Calculated properties

With r²SCAN, we obtain for RhPd2Bi [P4/mmm] an electron occupation of the 6p subshell per bismuth atom of 2.9 and an EF-referenced center of mass of the occupied Bi 6p partial DOS of -4.80 eV. Calculations on Ni2Cu5Zn5 [C2/m] with r²SCAN yield an electron occupation of the 3d subshell per nickel atom of 9.0, an EF-referenced center of mass of the occupied Ni 3d partial DOS of -1.70 eV, an electron occupation of the 3d subshell per copper atom of 9.8, an EF-referenced center of mass of the occupied Cu 3d partial DOS of -3.37 eV, an electron occupation of the 3d subshell per zinc atom of 10 and an EF-referenced center of mass of the occupied Zn 3d partial DOS of -7.76 eV.